First-principles data

the gas-phase dissociation RhH(PF3)⁺ → Rh(PF3) + H⁺ / ωB97M-V//ωB97X-D3(BJ) (remark: not checked against measurements; unsure, as CCSD(T) disagrees) / dissociation energy at 0 K 8.19 eV
gas-phase release of a singly charged chlorine cation from ZrClBr⁺ to form ZrBr / ωB97M-V//ωB97X-D3(BJ) (remark: not checked against measurements; a ground state's spin is unsure) / dissociation energy at 0 K 11.17 eV